1. Cl at the Cu/α-Al$_{2}$O$_{3}$ coincidence phase boundary, (111) plane of Cu against the O-terminated (0001) plane of α-Al$_{2}$O$_{3}$, solute in place of Cu, 2.4 Å away from the interface plane, areal density one solute per 0.72 nm², 13:4 cell matching, rotation angle 13.9°, Al$_{2}$O$_{3}$ in-plane strains of -4.2% and -4.2%: r2SCAN (remark: not checked against measurements; an idealized interface, with no sites tried inside the Al2O3; the host has moments that may be an artifact) segregation energy relative to a substitutional site in bulk Cu (negative = favorable segregation) -0.37 eV
2. In at the fcc Cu Σ9 (114)[1$\bar{1}$0] symmetric tilt GB, replacing Cu at the most compressed boundary site, coverage of one solute atom per 1.08 nm²: r2SCAN (remark: this method missed its lab check) segregation energy relative to a substitutional site in bulk Cu (negative = favorable segregation) 0.06 eV
3. Fe at the Cu(111)/Ru(0001) coincidence interface, solute on the most open Cu site, interfacial coverage 1 atom / 0.72 nm², surface cells matched 13:12, rotation 16.1°, Ru strained -2.7% and -2.7%: r2SCAN (remark: not checked against measurements; an idealized interface, with no sites tried inside the Ru) segregation energy relative to a substitutional site in bulk Cu (negative = favorable segregation) -0.42 eV
4. Sn at the Cu(001)/TiN(001) coincidence interface, interfacial solute density of one atom per 0.83 nm², 13:9 surface cells in coincidence at 33.7°, TiN side strained by 1.5% and 1.5%: PBEsol (remark: not checked against measurements; an idealized interface, with no sites tried inside the TiN) minimum segregation energy over all sites, relative to a substitutional site in bulk Cu (negative if bound) -0.81 eV
5. Mn at the coincidence interface of Cu(111) with two sheets of 2H-MoS2, interfacial solute density of one atom per 1.04 nm², 19:12 surface cells in coincidence at 6.6°, MoS$_{2}$ side strained by -0.2% and -0.2%: r²SCAN+rVV10 (remark: not checked against measurements; an idealized interface, with no sites tried inside the MoS2) minimum segregation energy over all sites, relative to a substitutional site in bulk Cu (negative if bound) -0.05 eV
6. Pd at the coincidence interface of Cu(111) with Ta-terminated rock-salt TaN(111), one solute atom per 0.72 nm², matched at 13:9 surface cells, rotated by 13.9°, TaN strained by -2.3% and -2.3%: RPBE (remark: not checked against measurements; an idealized interface, with no sites tried inside the TaN; the partner has distorted) minimum segregation energy over all sites, relative to a substitutional site in bulk Cu (negative if bound) -0.14 eV
7. Pd at the coincidence interface of Cu(111) with C-terminated 3C-SiC(-1-1-1), one solute atom per 0.72 nm², matched at 13:9 surface cells, rotated by 13.9°, SiC strained by -1.4% and -1.4%: RPBE (remark: not checked against measurements; an idealized interface, with no sites tried inside the SiC) minimum segregation energy over all sites, relative to a substitutional site in bulk Cu (negative if bound) -0.04 eV
8. interfacial Ar in the Cu(111)/Si$_{3}$N$_{4}$(0001) coincidence interface (beta polymorph of Si$_{3}$N$_{4}$), solute in place of Cu, 0.6 Å away from the interface plane, areal density one solute per 0.50 nm², 9:1 cell matching, rotation angle 0°, Si$_{3}$N$_{4}$ in-plane strains of -0.3% and -0.3%: r2SCAN (remark: not checked against measurements; an idealized interface, with no sites tried inside the Si3N4) segregation energy relative to a substitutional site in bulk Cu (negative = favorable segregation) -0.97 eV
9. Ga at the coincidence-site-lattice (CSL) interface of Cu(111) and trigonal Ta$_{2}$N(0001) with Ta termination, most open Cu site substituted (one solute per 0.72 nm²), 13:9 commensurate cells, misorientation 13.9°, Ta$_{2}$N strains -1.2% and -1.2%: r2SCAN (remark: not checked against measurements; an idealized interface, with no sites tried inside the Ta2N) segregation energy relative to a substitutional site in bulk Cu (negative = favorable segregation) -0.10 eV